We ran r2SCAN+rVV10 on CdPuO2(TeO3)2 (space group C2/m) and found that its exfoliation energy is 36.3 meV Å⁻², its layer exfoliation energy (ΔE_exf) is 91 meV atom⁻¹ and its monolayer ionization energy is 5.70 eV.
We ran r2SCAN+rVV10 with HSE06 band edges on a V_Sr center in rhombohedral CaSrTeSe (space group R3m, #160) (optimal growth conditions for forming the defect) and found that its formation energy (E_F = E_g/2) is 0.86 eV.
We ran HSE06 on a monoclinic YAsP4(010) slab (space group P2_1/m, #11) (P-terminated, with P and P beneath, from the bulk band edges) and found that its ionization potential (IP) is 5.90 eV.
We ran r2SCAN on a learned potential's paths on copper vacancy (V_Cu) diffusion in tetragonal MgCu2GeSe4 (space group I-42m, #121) (ion charge: 1, path: the easiest) and found that its migration energy barrier is 1.03 eV.
When the (001) surface of Zr(AsO4)F (space group C2/m) (ending in O over As) is calculated with r2SCAN, the surface energy γ is 0.81 J m⁻².
We ran HSE06 on a tetragonal HgCs2O2(110) slab (space group I4/mmm, #139) (HgCs2O2-terminated, with HgCs2O2 beneath, from the bulk band edges) and found that its ionization potential (IP) is 4.58 eV.
When a neutral V_Mn center in monoclinic MnBO3 (space group C2/c, #15) (Mn-rich limit) is calculated with r2SCAN+U, the net magnetic moment change Δμ is -7 Bohr magnetons.
When a hexagonal perovskite Nb4Ba5O15(01-11) slab (O-terminated, with Ba beneath, from the bulk band edges) is calculated with r2SCAN, the conduction band minimum below the vacuum level is 0.61 eV.
When interstitial Te in MgBe2Te3 (space group Cc) is calculated with r2SCAN+rVV10 with HSE06 band edges, the number of unpaired electrons in the +2 charge state is 0.00, the number of unpaired electrons in the +1 charge state is 1, the number of unpaired electrons in the 0 charge state is 0.00, the number of unpaired electrons in the -1 charge state is 1 and the number of unpaired electrons in the -2 charge state is 0.00.
We ran r2SCAN on a dilute solid solution of manganese in hexagonal TaB2 (remark: it replaces Ta; with a chemical potential of -1.32 eV for the replaced atom) and found that its enthalpy of solution from the pure element is -0.67 eV.
We ran r2SCAN on Se on S's site next to Ti on Mo's site in 2H-MoS2 (space group P63/mmc) and found that its binding energy of the complex (positive = bound) for (Se_S–Ti_Mo)^× from Se_S^× + Ti_Mo^× is -0.04 eV, its binding energy of the complex (positive = bound) for (Se_S–Ti_Mo)′ from Se_S^× + Ti_Mo′ is -0.03 eV and its binding energy of the complex (positive = bound) for (Se_S–Ti_Mo)′′ from Se_S^× + Ti_Mo′′ is -0.02 eV.
We ran HSE06 on a Se_Hg center in monoclinic Zn2HgSe3 (space group Cc, #9) and found that its (2+/1+) charge transition level above the VBM is 0.11 eV, its (2+/1+) charge transition level below the CBM is 1.32 eV, its (1+/0) charge transition level above the VBM is 0.35 eV and its (1+/0) charge transition level below the CBM is 1.09 eV.
When a monoclinic SnCaBa2S4(10-1) slab (space group P2/m, #10) (S-terminated, with BaSn beneath, from the bulk band edges) is calculated with HSE06, the conduction band minimum below the vacuum level is 2.14 eV.
We ran r2SCAN on a neutral Er vacancy in ErCoC2 (space group Amm2) (Er-rich) and found that its formation energy of the unrelaxed defect is 5.39 eV and its change in net magnetisation with 4f moments omitted is 0.0 Bohr magnetons.
We ran r2SCAN with HSE06 band edges on a V_Rh center in monoclinic RhSbAs (space group P2_1/c, #14) (remark: further charges may be stable) and found that its number of unpaired electrons in the 0 charge state is 1.
When a U_Tm center in rhombohedral UTm6O12 (space group R-3, #148) is calculated with r2SCAN with HSE06 band edges (remark: further charges may be stable), the PL FWHM (300 K, electron capture, initial charge +3) is 0.53 eV.